Calculated properties

PET-MAD-S 1.6 (machine-learned potential) predicts that Y3ScC2 [#166] has a bulk modulus B of 51 GPa. HSE gives MgCd4S2Se3 [#160] a computed minimum direct band gap of 1.802 eV, a directionally averaged hole effective mass (harmonic mean) of 0.367 m₀, a GH of 17.60 GPa, a Young's modulus (Voigt–Reuss–Hill average) of 47.54 GPa, a c11 of 81.62 GPa and a c12 of 40.84 GPa. MACE-MPA-0 (machine-learned potential) predicts that ScGaAlN3 [#44] (-3% (001) biaxial strain, out-of-plane dimension fixed) has an elastic strain energy of 31.62 meV per atom and a mean in-plane stress σ∥ (positive = tensile) of -18.03 GPa. GGA-PBEsol gives NbV3C4 [#25] a bulk modulus B of 218 GPa. GGA-PBEsol gives MgSc2Pd3 [#123] (ε_[110] = +2.4%, uniaxial) (remark: doubtful) an electronic DOS in a window of about ±0.2 eV centered on the Fermi energy of 0.502 states/eV per atom. r²SCAN gives Pd5Mn [#65] an electronic DOS in a window of about ±0.2 eV centered on the Fermi energy of 0.738 states/eV per atom, an electron spin polarization in an energy window around EF of -26.92 % and a largest on-site spin moment of 4.268 Bohr magnetons. mBEEF predicts that Hf2WGa3 [R-3m] (on the lattice of Hf2WAl3) has an electronic DOS in a window of about ±0.2 eV centered on the Fermi energy of 0.519 states/eV per atom. HSE predicts that Mg2Li [#15] has a computed Eg of 0.00 eV. GGA-PBEsol gives HfSH2 [I4mm] a formation energy from the elements of -0.87 eV/atom. GGA-PBEsol gives PtZnGe4N4 [#132] a volume of 31.2 Å³ per atom. DFT-LDA predicts that Y2SeS2 [#12] has an average electron effective mass of 0.40 m₀. r²SCAN+D3(BJ) gives KLi2SbSe4 [I-42m] a directionally averaged hole effective mass (harmonic mean) of 1.138 m₀.